Computed values

S substitution for Si at the (114)[1-10] symmetric tilt GB in C11b-type WSi2, solute on the Si site 0.7 Å away from the interface plane, boundary area of 0.82 nm² per solute atom by DFT (r2SCAN) (remark: not checked against measurements) → segregation energy relative to a substitutional site in bulk WSi2 (negative = favorable segregation) -0.87 eV
the aqueous cleavage of the Si-O bond of Si(OH)3-OC(O)CH3 (a cluster model of deposited SiO2) by H3PO4, 3 further explicit waters, etchant at 1 mol/L, associative path by r²SCAN-D4/SMD//B3LYP-D4 (remark: this method missed its lab check) → ΔG of the reactant complex vs. separated reactants (25 °C) 0.3 kJ mol⁻¹, Gibbs energy of activation Δ‡G for TS1 measured from the isolated reactants (formation of the Si-O bond, 25 °C) 29.1 kJ mol⁻¹, ΔG(INT) vs. separated reactants (adduct, 25 °C) 11.3 kJ mol⁻¹, Gibbs energy ΔG of the post-reactive complex relative to the reactants at infinite separation (25 °C) -23.0 kJ mol⁻¹
diamond-cubic Ge (space group Fd-3m, cubic), substitutional Cd impurity, at the measured lattice, charge 0, spin 1, about C3v symmetry, nucleus: Ge with 4 Ge at 2.44 to 2.46 Å, 2.44 Å from the atom with the most spin, mean of 6 alike by r²SCAN on HSE06 geometries (remark: probably depends on the cell's size; sensitive to the k-mesh; the isotropic part lacks core polarization) → isotropic ⁷³Ge hyperfine constant -1.03 MHz, uniaxial part (A∥ − A_iso)/2 of the Ge-73 hyperfine tensor -0.88 MHz
O vacancy with added F near the interface of SiO2 on the polar faces of 4H-SiC (model 3), 0.8 Å deep in amorphous SiO2 measured from interface 1, SiO2 on the (0001) Si face of 4H-SiC by hybrid DFT (HSE06) (remark: one site in one model; its depth differs with its charge) → spin-only total magnetic moment of the supercell, charge state +1 0.00 Bohr magnetons, distance from the F atom to its nearest bonded neighbor, Si, in the +1 charge state 1.564 Å, net atomic charge on the F atom from IAO population analysis, charge state +1 -0.53 e
hexagonal SiC (space group P63mc, hexagonal), Si substituting for C at the 30° C-core basal Shockley partial, 4H polytype, Burgers vector 1/3⟨1-100⟩, line along ⟨11-20⟩, glide plane (0001), core structure: glide set, with its core atoms paired along the line, one defect per 12.3 Å of line by dielectric-dependent r²SCAN hybrid on r²SCAN geometries (remark: the same calculation in r2SCAN missed its lab check in Si) → segregation energy to the dislocation for charge state 0, sign chosen so that positive means attraction 2.32 eV
amorphous Ga-Zn oxide (Ga:Zn = 1:2), O atom (of a hydroxyl; neighbours Ga at 1.88 Å (which has 4 O), Zn at 1.96 Å (4 O); H at 0.993 Å; 0.99 Å from the defect) at interstitial H (charge +1; as a hydroxyl; nearest metals Zn at 2.4 Å, Ga at 2.4 Å, Zn at 2.5 Å, Zn at 2.7 Å and Ga at 2.9 Å) by DFT (r2SCAN) (remark: such values missed their lab check; a learned potential made the glass) → C_Q (e²qQ/h) of ¹⁷O 5.96 MHz, ηQ 0.66
freestanding HfO2 membrane with (001) faces and 6 cation layers, derived from the tetragonal P42/nmc polymorph, Miller indices referred to a 3.6 × 3.6 × 5.2 Å cell, clean surface by LDA on r²SCAN+rVV10 geometries (remark: not checked against measurements; it may have no barrier to the lower form; only metastable) → surface energy σ (mean of both faces) 1.75 J/m2, total energy relative to the bulk m-phase (P21/c) 576.9 meV per cation, vacuum-level difference ΔE_vac between the two sides (absolute value) 0.00 eV
intermediate minimum on the potential energy surface for the gas-phase ligand exchange NbI5 + TiCl4 → NbClI4 + TiCl3I, singlet state, after bond formation but before bond cleavage by PBE0-D3(BJ)//ωB97X-D3(BJ) (remark: not checked against measurements) → enthalpy change from the free reactants at 298 K -25.5 kJ mol⁻¹
CH3NCH2 adsorbed on the Co/Si-terminated CoSi2(110) surface by detailed balance with unit sticking on RPBE//rev-vdW-DF2 (remark: the same calculation in rev-vdW-DF2 missed its lab check on binding energies) → log10(kd/s⁻¹) for desorption at 200 °C 6.4, log10(kd/s⁻¹) for desorption at 300 °C 8.3, log10(kd/s⁻¹) for desorption at 400 °C 9.6
tetragonal Al3Nb (space group I4/mmm, tetragonal), D0₂₂ structure, equibiaxial tensile loading of the (001) plane, plane normal stress-free by RPBE → true stress averaged over the two in-plane directions at ε_biax = 12% 20.2 GPa, true stress averaged over the two in-plane directions at ε_biax = 14% 20.6 GPa, true stress averaged over the two in-plane directions at ε_biax = 15% 20.3 GPa, true stress averaged over the two in-plane directions at ε_biax = 16% 19.6 GPa
cubic NbC (space group Fm-3m, cubic), N interstitial, another low-energy configuration, substitutional N on the C sublattice with the ejected C left off-lattice, N with 6 Nb and 1 C neighbors and 0.21 Å from the closest C site of the perfect crystal by r²SCAN+rVV10 on rescaled r²SCAN geometries (remark: not checked against measurements) → E − E_ref (no ZPE, ref. = most stable site in r2SCAN, with N adjacent to 1 C) 0.06 eV
zircon-type ZrSiO4, C atom occupying a Zr lattice site by hybrid DFT (HSE06) (remark: the carriers may be the host's own; a charge may not be stable; the host's gap may be too narrow) → (3+/4+) transition level above the valence band 0.37 eV, (3+/4+) transition level below the conduction band 6.09 eV, (2+/3+) triple donor level above the valence band 0.72 eV, (2+/3+) triple donor level below the conduction band 5.74 eV, (0/2+) transition level above the valence band 1.09 eV, (0/2+) transition level below the conduction band 5.37 eV
bare (0001) surface of α-Al2O3, reaction Al* + 3 CH3SH(g) → Al vacancy holding 3 H + Al(SCH3)3(g) at a top Al atom (originally bonded to 3 O), in-plane supercell area: 1.37 nm2 by HSE06-D3(BJ)//r²SCAN+rVV10 (remark: r2SCAN+rVV10 missed its lab check on which materials etch) → overall reaction energy per atom removed 0.30 eV
cyclo-CH(CH3)CH2CH2CH2CH2_ads at the Ir(100) surface by rev-vdW-DF2 (remark: this method missed its lab check) → E_ads (negative if bound) -0.83 eV, E_form using CH4 gas and H2 gas as references 3.17 eV
freestanding anatase (I41/amd) TiO2 (101) slab with 6 cation layers, 2×1, no adsorbates, 1 Zn_Ti + 1 V_O / 39 Å², dopants mid-film by LDA on r²SCAN+rVV10 geometries (remark: not checked against measurements) → solution energy (taking up wurtzite ZnO and giving off rutile TiO2) 1.896 eV per Zn, magnitude of the doping-induced change in the vacuum-level step 0.06 eV
non-crystalline In-Zn oxide of metal composition In:Zn = 2:1, In atom (bonded to 5 O at 2.04 to 2.15 Å), undefected host, quenched structure no. 8 by HSE06 on r²SCAN geometries (remark: such values missed their lab check, which had only other elements; a learned potential made the glass) → indium-115 quadrupolar coupling C_Q 236 MHz
clean SrO-terminated tetragonal SrTiO3(001) surface after substitution of 7.4 O nm⁻² by 2 F each, in-plane supercell area: 1.21 nm2 by r²SCAN+rVV10 (remark: a rebuilt layer, which a real surface needn't reach) → highest occupied state of the slab's upper half relative to the vacuum level -6.50 eV, CBM of the slab's upper half vs. vacuum -3.90 eV
clean (001)-oriented C54 TiSi2 surface, C atom (bonded to H and 2 C, and to Ti of the surface; one of 3 alike) of intact adsorbed Pt(MeCp)Me3, adsorbate coverage of 0.64 per nm² by PBEsol ΔSCF on r²SCAN+rVV10 geometries (remark: not checked against measurements; the thin slab distorts; the surface is metastable, as it has a lower form; partly dissociated, with a bond stretched by over 18%; at best metastable, as a reacted form is lower) → core-level C 1s binding-energy shift (relative to C bonded to H, 2 C and Pt in gaseous Pt(MeCp)Me3, a mean over 3 such atoms, after adding the adsorbate-free surface's work function) -1.94 eV
intralayer interstitial B in free-standing monolayer HfS2 (1T phase) by hybrid DFT (HSE06) (remark: such sites, shapes and spins missed their lab check) → net spin magnetic moment (q = 0) 1 Bohr magnetons, nearest-neighbour B–S distance in charge state 0 1.90 Å, QB(B) at q = 0 0.61 e, net spin magnetic moment (q = -1) 0.0 Bohr magnetons, nearest-neighbour B–S distance in charge state -1 1.84 Å, QB(B) at q = -1 0.32 e
quartz (SiO2) (space group P3221, trigonal), Zr atom occupying a Si lattice site next to a S atom occupying an O lattice site, charge +3, spin 1/2, about C1 symmetry, nucleus: O with 2 Si at 1.62 to 1.63 Å, 2.77 Å from the atom with the most spin by hybrid DFT (HSE06) → ¹⁷O A-tensor eigenvalue of smallest magnitude -13.3 MHz, intermediate-magnitude principal value of the ¹⁷O hyperfine tensor -13.4 MHz, largest-magnitude principal value of the ¹⁷O hyperfine tensor -31.5 MHz, core contribution to the ¹⁷O Fermi contact term 4.52 MHz
GaF3(01-12) at its fivefold site, reaction Ga* + 3 F* + H2(g) → Ga vacancy + GaHF2(g) + HF(g) at a top Ga atom (originally bonded to 5 F), 2.01 nm² cell by HSE06-D3(BJ)//r²SCAN+rVV10 (remark: r2SCAN+rVV10 missed its lab check on which materials etch) → overall reaction energy per atom removed 4.42 eV
vacancy-compensated La-doped zinc-blende ZnO (La on 4.17% and vacancies on 2.08% of cation sites), fully relaxed Zn45La2O48 supercell, one special quasi-random structure by r²SCAN+rVV10 → effective coordination number of Zn 4.0, average bond length of Zn 1.968 Å, effective coordination number of La 4.4, average bond length of La 2.345 Å, effective coordination number of O 3.8, average bond length of O 1.971 Å
thermal ALD of Mo on Mo(111) from MoO2Cl2, then HCOOH, doses: 10 Pa for 2 s then 100 Pa for 10 s, with 5 s purges by a mean-field microkinetic model on r²SCAN+rVV10//rev-vdW-DF2 (worse than guessing on published processes) (remark: this model missed its lab check; a real surface may go on oxidising; no growth of Mo, with solid MoO2 favoured; that may be false, as this functional puts deposition too far uphill) → net per-cycle Mo growth at 100 °C 0.00 atoms/nm², net per-cycle Mo growth at 200 °C 0.061 atoms/nm², net per-cycle Mo growth at 400 °C 0.00 atoms/nm²
non-crystalline In-Ga oxide of metal composition In:Ga = 1:2, Ga atom (bonded to 4 O; 3.67 Å from the defect) at an O vacancy (charge +2; the missing O was bonded to 2 In and 1 Ga; nearest metals In at 2.2 Å, In at 2.3 Å, Ga at 2.8 Å, Ga at 3.3 Å and Ga at 3.5 Å) by DFT (r2SCAN) (remark: such values missed their lab check; a learned potential made the glass; includes a lasting rearrangement of the glass) → NQCC C_Q for Ga-71 29.2 MHz, ηQ 0.33